Compound; Space group; Case; Functional; Remark; Result; experiment
2H-WTe2; P63/mmc; -; r²SCAN+rVV10; -; formation energy -0.08 eV/atom; WTe2 (Pmn21): formation enthalpy -38 kJ/mol (single crystal, 298.15 K, fluorine combustion calorimetry)
Y3NiSn2; Pnma; -; r2SCAN meta-GGA; -; formation energy -0.77 eV/atom; -
Cd3ZnTe4; I-42m; -; r²SCAN+rVV10; -; net spin moment 0.00 μB per atom; -
Y12Co6Ag; Im-3; -; r2SCAN meta-GGA; -; incompressibility 49 GPa; -
Ag2GaBS4; I-4; -; r2SCAN meta-GGA; -; "crystal density 4.69 g/cm³; decomposition energy ΔEd (compound minus competing phases) 20 meV per atom; cohesive energy (E_coh) 3.81 eV/atom"; -
Ca2Ta2O7; P2_1; -; HSE06 hybrid DFT; -; calculated min. direct gap 4.94 eV; -
V3P; P4_2/n; (110) surface plane; r2SCAN meta-GGA; -; specific surface energy 2.18 J m-2; -
Na3BiO4; P2/c; gap: HSE06, wavelength: 589, thickness: 500; r²SCAN with independent particles and HSE06's gap, where absorption reaches 1 per μm; by direct transitions alone, 0.32 eV above the indirect gap; photon energy at which the absorption coefficient reaches 1 μm⁻¹ 2.90 eV; -
roquesite (CuInS2); -; -; AFQMC on cohesion (with the RPA's size correction); -; "cohesive energy from auxiliary-field quantum Monte Carlo 3.74 eV/atom; fraction of the cohesive energy due to electron correlation 46 %"; -
CaBeSbH; P3m1; (11-21) surface plane; r2SCAN meta-GGA; may be polar; specific surface energy 0.80 J m-2; -
ordered AgGa0.5Al0.5S2; I-4; -; r2SCAN meta-GGA; -; net spin moment 0.00 μB per atom; -
RbBa2I5; P2_1/c; -; r2SCAN meta-GGA; -; formation energy -2.02 eV/atom; -
SnGeO4; P2/c; -; r2SCAN meta-GGA; -; formation energy -1.81 eV/atom; -
MgIn2Cl4; Pbam; -; r2SCAN meta-GGA; -; volume per atom 27.1 Å³/atom; -
CaO; Pm-3m; (211) surface; r2SCAN meta-GGA; perhaps lowered by a distortion; specific surface energy 0.57 J m-2; CaO (Fm-3m): mean surface energy 1.31 J/m² (heat of solution)
Zr2CoP; P21/m; -; r2SCAN meta-GGA; -; volume per atom 16.7 Å³/atom; -